With r²SCAN+rVV10, we obtain for KInTe2 (100) covered by Al (111) (remark: this method failed a lab check: work of separation) a work of separation of 0.350 J/m².